ScBN2 (Cm) by DFT-LDA => electronic DOS in a window of about ±0.4 eV centered on the Fermi energy 0.104 states/eV per atom
δ3-MoN, +1.5% uniaxial strain along [0001] by MS2 => electronic DOS in a window of about ±0.4 eV centered on the Fermi energy 0.404 states/eV per atom